AcPbI (P-3m1) by vdW-DF-cx -> formation enthalpy -0.85 eV/atom
Sn$_{3}$CuRu$_{2}$Nb$_{3}$ (Cc), (021) surface plane by r²SCAN (remark: may be polar) -> E$_{surf}$ 1.95 J/m²